DFT results

Calculations on the (110) surface plane of tetragonal SrY4In5 [P4/mmm] (slab thickness = 10.6 Å) with r2SCAN yield a WF of 3.48 eV.
Calculations on the point defect In_Ag in tetragonal AgCu8 [I4/mmm] (substitution level 1/5) with r2SCAN yield an average DOS within approximately ±0.4 eV of the Fermi level of 0.284 states/eV per atom.
Calculations on the (11-20) surface of InAlTe2 [R3m] (8.1 Å film) with r2SCAN yield an electron affinity of 4.61 eV.
Calculations on the neutral point defect Ir_La in tetragonal La2Ir4GaAs3 [P-4m2] (pure-element reservoirs, 30-atom supercell) with r2SCAN yield a defect formation energy of 5.41 eV.